Calculated properties

LaI3 [R-3], sheet, 2 layers by r2SCAN+D3(BJ) => electron affinity 3.58 eV
HfTiO4 [P21], (001) surface, 10.1 Å film by DFT-LDA (remark: doubtful: it includes the strain energy of another functional's geometry) => surface energy 2.76 J/m²
Ti2CO [R-3m], neutral C interstitial, 28-atom cell by GGA-PBE => density of states within about 0.4 eV of the Fermi level 0.383 states/eV per atom
ordered AgBr$_{0.5}$Cl$_{0.5}$ [P4/mmm] by vdW-DF-cx => energy of mixing from AgCl and AgBr in the Fm-3m structure 7.490 meV/atom
gray tin (tin), (110) facet, hydrogen-terminated film, 18.8 Å thick by DFT-LDA (remark: doubtful: it includes the strain energy of another functional's geometry) => surface energy relative to the bulk and H2 molecules 0.418 J/m²
In2Ga3As5 [R3m], (11-20) surface, 6.2 Å film by r2SCAN+D3(BJ) => ionization potential 5.18 eV
LuTe (lutetium monotelluride) [P6$_{3}$/mmc], (11$\bar{2}$0) facet, thickness t = 10.0 Å by GGA-PBE => work function 3.19 eV
RuPdGe$_{2}$(010) slab [Pmn2$_{1}$], thickness t = 5.8 Å by PW91 => calculated band gap 0.00 eV